DFT results

1. PtS2 (platinum disulfide) (P-3m1), isolated sheet, 1 layer: HSEsol electron affinity χ 4.43 eV